DFT results

CuAl3 (P4/mmm)
functional: PBEsol
lattice constant a: 2.791 Å
lattice constant c: 7.546 Å
density: 4.083 g/cm³
mean distance to the nearest neighbour: 2.640 Å

Ca2HfZrO6 (P4/mmm), under 10 GPa
functional: PBEsol
lattice constant a: 5.667 Å
lattice constant c: 4.007 Å
density: 5.752 g/cm³
mean distance to the nearest neighbour: 2.165 Å
mean distance from the Ca site to its 12 nearest neighbours: 2.834 Å

Sr2RuZrO6 (P4/mmm), at 8 GPa
functional: PBE
lattice constant a: 4.014 Å
lattice constant c: 8.027 Å
density: 5.951 g/cm³
mean distance to the nearest neighbour: 2.147 Å
mean distance from the Zr site to its 6 nearest neighbours: 2.024 Å

NbWIr6 (P-6m2)
functional: PBEsol
lattice constant a: 5.502 Å
lattice constant c: 4.402 Å
density: 20.58 g/cm³
mean distance to the nearest neighbour: 2.710 Å
shortest distance from Ir to its first shell of neighbours: 2.705 Å
longest distance from Ir to its first shell of neighbours: 2.797 Å

WMoTe4 (P-3m1), biaxial ε∥ = +1.6%, (0001) plane
functional: rev-vdW-DF2
lattice constant a: 3.591 Å
lattice constant c: 27.95 Å
density: 8.407 g/cm³
mean distance to the nearest neighbour: 2.744 Å
shortest distance from W to its first shell of neighbours: 2.746 Å
longest distance from W to its first shell of neighbours: 2.747 Å

V2CrTa3C6 (C2/m), +2.4% biaxial strain in the (100) plane
functional: PBEsol
lattice constant a: 9.838 Å
lattice constant b: 3.135 Å
lattice constant c: 8.776 Å
density: 10.43 g/cm³
mean distance to the nearest neighbour: 2.136 Å
shortest distance from Cr to its first shell of neighbours: 2.110 Å

Mg4Zn3O7 (R3m), at 4 GPa
functional: PBE
lattice constant a: 3.009 Å
lattice constant c: 51.50 Å
density: 5.001 g/cm³
mean distance to the nearest neighbour: 2.117 Å
shortest distance from O to its first shell of neighbours: 2.100 Å
longest distance from O to its first shell of neighbours: 2.153 Å

WIr3O8 (C2/m)
functional: PBEsol
lattice constant a: 9.140 Å
lattice constant b: 6.271 Å
lattice constant c: 4.516 Å
density: 11.40 g/cm³
mean distance to the nearest neighbour: 1.961 Å
β of the conventional cell: 90.50 °

SrRuO3 (I4/mcm), biaxial ε∥ = +0.75%, (001) plane
functional: PBEsol
lattice constant a: 5.530 Å
lattice constant c: 7.861 Å
density: 6.540 g/cm³
mean distance to the nearest neighbour: 2.088 Å
shortest distance from Ru to its first shell of neighbours: 1.965 Å
longest distance from Ru to its first shell of neighbours: 1.985 Å
experimental value: unstrained SrRuO3 (orthorhombic, Pnma): density 6.484 g/cm³

Zr6Co16Si7 (Fm-3m)
functional: PBE
lattice constant a: 11.38 Å
experimental value: a = 11.417 Å (Mg6Cu16Si7 type)

Sr6Ru2ZnO12 (C2/m), biaxial ε∥ = +1.2%, (001) plane
functional: PBEsol
lattice constant a: 16.63 Å
lattice constant b: 5.540 Å
lattice constant c: 6.842 Å
density: 5.677 g/cm³
mean distance to the nearest neighbour: 2.091 Å
shortest distance from Sr to its first shell of neighbours: 2.380 Å

FeNi2 (I4/mmm), biaxial ε∥ = +0.8%, (001) plane
functional: PBEsol
lattice constant a: 2.491 Å
lattice constant c: 10.35 Å
density: 8.956 g/cm³
mean distance to the nearest neighbour: 2.462 Å
shortest distance from Fe to its first shell of neighbours: 2.462 Å
longest distance from Fe to its first shell of neighbours: 2.491 Å
experimental value: unstrained FeNi2 (awaruite, Pm-3m): density 8.1 g/cm³ (natural mineral, specific gravity, minor Co, S and SiO2)